Q: What does DFT (LDA) give for the (10-10) surface of TiPo (P63/mmc) (6.4 Å film)?
A: The workfunction is 3.9 eV.

Q: What does DFT-PBEsol give for the (0001) surface of VSn2 (P6422) (9.7 Å film) (remark: doubtful)?
A: The workfunction is 4.2 eV.

Q: What does DFT (LDA) give for the (010) surface plane of Ba<sub>2</sub>SrTaO<sub>6</sub> (C2/m) (film thickness 12.1 Å)?
A: The workfunction is 5.2 eV.

Task: estimate the mBEEF result for the (10-10) surface plane of ScHf<sub>2</sub>N<sub>3</sub> (P-3m1) (film thickness 11.0 Å).
Answer: workfunction 4.2 eV

Q: What does v2-sregTM give for a thin film exposing the (110) face of Sr<sub>2</sub>MgAu (thickness: approx. 8 Å, indexing: ordered cell, substitution: Cu for outermost Au)?
A: The workfunction is 2.7 eV.

Q: What does DFT-r2SCAN give for the (10-10) surface plane of Y<sub>3</sub>IrNi<sub>2</sub>Al<sub>3</sub> (P-62m) (film thickness 12.1 Å)?
A: The workfunction is 3.1 eV.

Q: What does DFT-HSE06 give for the (001) surface plane of TaNbGe (Pnma) (film thickness 12.7 Å)?
A: The workfunction is 4.2 eV.

Q: What does HSE03 give for a thin film exposing the (101) face of Ti<sub>4</sub>PtZn (about 9 Å thick, with niobium in place of the outermost titanium)?
A: The workfunction is 3.6 eV.